## monoclinic BiSb₃Te₆ in P2₁/m
r2SCAN shifted to the HSE06 gap with spin–orbit coupling results
calculated absorption onset relative to the band gap: 0.21 eV
direct absorption onset at α = 10 μm⁻¹: 0.86 eV
α at 589 nm (direct transitions only): 63 per μm
theoretical maximum power conversion efficiency of a 0.5 μm thick solar cell from direct absorption: 2.3 %

## orthorhombic Rb₂CaBrCl₃ in Immm
r2SCAN+rVV10 results
calculated Eg: 5.27 eV

## CaLa14Sc in P4/mmm
r²SCAN results
Vzz at the Ca nucleus: -0.41 ×10²¹ V/m²
Ca-site field-gradient asymmetry parameter: 0.00
Ca NQCC (absolute value): 0.405 MHz
highest Ca NQR frequency: 0.087 MHz
Vzz at the Sc nucleus: -0.68 ×10²¹ V/m²
Sc-site field-gradient asymmetry parameter: 0.00

## monoclinic potassium magnesium phosphate in P2₁/c
r²SCAN results
bulk modulus B: 51 GPa

## rhombohedral NiIr₃ in R3̄m
r²SCAN results
mean Bader charge on nickel atoms: 0.29 e
mean Bader charge on iridium atoms: -0.10 e

## MgZn2V3O8 in C2/m
r2SCAN+U results
elastic stiffness constant C44: 68.4 GPa
elastic stiffness constant C55: 64.2 GPa
elastic stiffness constant C66: 21.1 GPa
elastic stiffness constant C15: -21.1 GPa
elastic stiffness constant C25: 16.8 GPa
elastic stiffness constant C35: 1.4 GPa

## TaPd2Cu2 in C2/m
r²SCAN results
Vzz at the Ta nucleus: 12.9 ×10²¹ V/m²
Ta-site field-gradient asymmetry parameter: 0.35
Ta NQCC (absolute value): 990 MHz
highest Ta NQR frequency: 210 MHz
Vzz at the Pd nucleus: -5.80 ×10²¹ V/m²
Pd-site field-gradient asymmetry parameter: 0.16

## Ti4Rh3Pd in Pmma
r²SCAN results
volume per atom: 14.9 Å³ per atom

## orthorhombic Zr₆NiC₄ in Cmcm
r²SCAN results
nearest-neighbour Zr–C distance: 2.26 angstrom
nearest-neighbour Zr–Ni distance: 2.53 angstrom

## rhombohedral AgVI₃ in R3̄
HSE results
calculated smallest valence-to-conduction band separation at the same k-point: 3.54 eV
calculated E_gap with SO coupling: 3.31 eV

## orthorhombic Rb₂NiPt₂Se₄ in Fmmm
r2SCAN with spin–orbit coupling results
hole-band spin splitting: 0.00 meV
valence-band spin-splitting coefficient α: 0.00 eV Å
conduction-band spin splitting: 0.00 meV
spin-splitting coefficient α for conduction electrons: 0.00 eV Å

## CoZnGa in Pmmm
r²SCAN results
worst-axis ρ0λ: 64.5 ×10⁻¹⁶ Ω m²

## monoclinic PdAgAu in C2/m
r²SCAN results
per-atom electron population of the occupied Pd(4d) states: 9.5
centre of gravity of the occupied Pd 4d states with respect to the Fermi energy: -2.10 eV
per-atom electron population of the occupied Ag(4d) states: 9.9
centre of gravity of the occupied Ag 4d states with respect to the Fermi energy: -4.51 eV
per-atom electron population of the occupied Au(5d) states: 9.8
centre of gravity of the occupied Au 5d states with respect to the Fermi energy: -4.15 eV

## cubic potassium hexafluoroaluminate in Fm3̄m
r²SCAN results
average volume of potassium atoms by Bader partitioning: 19.5 Å³
average volume of aluminum atoms by Bader partitioning: 3.0 Å³
average volume of fluorine atoms by Bader partitioning: 15.7 Å³

## Fe3Ni12Ge in P4/mmm
r²SCAN results
mean Bader charge on iron atoms: 0.53 e
mean Bader charge on nickel atoms: -0.15 e
mean Bader charge on germanium atoms: 0.17 e

## tetragonal TiWMn in I4mm
r²SCAN results
elastic stiffness constant C11: 436 GPa
elastic stiffness constant C12: 124 GPa
elastic stiffness constant C13: 150 GPa
elastic stiffness constant C33: 367 GPa
elastic stiffness constant C44: 115 GPa
elastic stiffness constant C66: 98.4 GPa